DFT results

| compound | symmetry | system | experiment | method | remark | result |
|---|---|---|---|---|---|---|
| AgBiW$_2$O$_8$ | #82 | - | - | DFT (r2SCAN) | without LO-TO splitting | highest optical phonon frequency at Γ 906 cm⁻¹ |
| ordered BeCd$_{0.5}$Zn$_{0.5}$Te$_2$ | #156 | - | - | SevenNet-0 (machine-learned potential) | - | modulus of rigidity (Hill average) 13.91 GPa; Hill Young's modulus E$_H$ 37.82 GPa; second-order elastic constant C$_{11}$ 62.27 GPa; second-order elastic constant C$_{12}$ 36.62 GPa; second-order elastic constant C$_{13}$ 31.23 GPa; second-order elastic constant C$_{33}$ 81.61 GPa |
| ordered Hf$_{0.5}$Zr$_{0.5}$SeTe | #12 | -1.6% isotropic strain within the (100) plane | - | r2SCAN+rVV10 | - | mean atomic volume 27.9 Å³/atom |
| AuCd$_2$InSe$_4$ | #8 | - | - | BEEF-vdW | without LO-TO splitting | highest optical phonon frequency at Γ 197 cm⁻¹ |
| ZrAuGe$_2$ | #129 | in the unit cell of ZrCuGe$_2$ | - | DFT (PBEsol) | - | mean density of states in a window of roughly ±0.2 eV centred on E$_F$ 0.388 states/eV per atom |
| D019 YMg$_3$ | - | - | - | DFT (r2SCAN) | - | calculated VBM–CBM gap 0.00 eV |
| BaPt2Ga2 | I4/mmm | - | - | SevenNet-0 (machine-learned potential) | - | second-order elastic constant C$_{44}$ 25.40 GPa; Poisson's ratio ν$_H$ in the Hill approximation 0.405; longitudinal wave speed c$_L$ in a polycrystal 3.325 km s⁻¹; polycrystalline transverse sound velocity 1.327 km s⁻¹; Debye temperature from elastic wave velocities 160.8 K |
| moncheite (PtTe$_2$) | - | -2.4% isotropic strain within the (0001) plane | - | rev-vdW-DF2 | without LO-TO splitting | highest optical phonon frequency at Γ 174 cm⁻¹ |
| LaInS$_2$ | #160 | - | - | vdW-DF2 | - | mean atomic volume 31.9 Å³/atom |
| YNi$_3$Au$_2$ | #191 | - | - | hybrid DFT (HSE06) | - | wavenumber of the lowest-lying optical phonon at the Brillouin zone centre (negative if imaginary) -48.21 cm⁻¹ |
| NaAlPb2O6 | R3 | on the lattice of NaFePb2O6 | - | rev-vdW-DF2+U | - | calculated VBM–CBM gap 0.41 eV |
| Hf$_2$ZrPbSe$_8$ | #156 | - | - | vdW-DF2 | - | mean density of states in a window of roughly ±0.4 eV centred on E$_F$ 0.274 states/eV per atom |
| FeCo3Pd2 | P2/m | - | - | PBEsol+DMFT | - | largest long-lived d-shell local moment in the paramagnetic state 2.351 μ_B; maximum instantaneous local moment of a d shell 2.663 μ_B |
| Cu$_4$As | #87 | -2.4% axial strain in the [110] direction | - | DFT (r2SCAN) | - | calculated VBM–CBM gap 0.00 eV |
| Na$_2$LiGaI$_4$ | #139 | - | - | DFT (PBEsol) | - | mean atomic volume 31.3 Å³/atom |
| ZrO$_2$ | #29 | - | ZrO2 (phase not stated): band gap = 5.8 eV (indirect) | hybrid DFT (HSE06) | - | calculated VBM–CBM gap 5.52 eV |